{"compound": "hexagonal TiPtGe", "space_group": "P-6m2", "method": "SevenNet-l3i5 (machine-learned potential)", "volume per atom [Å³/atom]": 16.0}
{"compound": "Hg4Se3Te", "space_group": "R3m", "method": "PET-OMat-S (machine-learned potential)", "formation energy from the elements [eV/atom]": -0.18}